Calculations on the 180° (100) wall between ferroelectric domains of Pca21 orthorhombic HfO₂ (with the tetragonal pattern reversed and the polar layers in register, strained across the polar axis by +1.5% along a and 0% along b) with r2SCAN+rVV10 (remark: not checked against measurements) yield a wall energy of 296.1 mJ/m², a domain-wall propagation barrier for one step of the whole wall, O crossing the cation plane of 28.3 mJ/m², a field that removes the barrier for the whole wall to move at 0 K (with oxygen crossing the cation plane) of 2.6 MV/cm, a ΔP across the wall, with O crossing the cation plane of 138.3 μC/cm² and an excess thickness due to the domain wall of -6 pm.
With LDA on r2SCAN+rVV10 geometries, we obtain for the 180° domain wall on (100) in polar orthorhombic (Pca21) ZrO2 (with the tetragonal pattern kept and the polar layers shifted by half a cell, strained across the polar axis by 0% along a and -3% along b) (remark: not checked against measurements) a wall energy of 536.6 mJ/m².
Calculations on the 180° (010) wall between ferroelectric domains of Pca21 orthorhombic Hf₀.₅Zr₀.₅O₂ (with the tetragonal pattern kept and the polar layers in register, cations ordered in planes that alternate along c, at +1% biaxial strain across the polar axis) with HSE06 on r2SCAN+rVV10 geometries (remark: not checked against measurements) yield a wall energy of 273.7 mJ/m² and a barrier to translate the whole wall by one step with each O remaining in its original cation tetrahedron of 60.9 mJ/m².